According to r2SCAN+rVV10, an isolated slab with 2 metal-atom layers built from bulk ferroelectric Pca21 Hf₀.₅Zr₀.₅O₂ in the (111) orientation (4 H₂O adsorbed per side and 1 H⁺ moved to the negative side from the positive side for every 45 Å², alternately stacked Hf and Zr planes, polar direction parallel to c) (remark: not checked against measurements; some molecules are loosely bound and turn easily; sensitive to the arrangement of H) has a vacuum level at the polarization's positive face minus that at its negative face of 0.77 eV.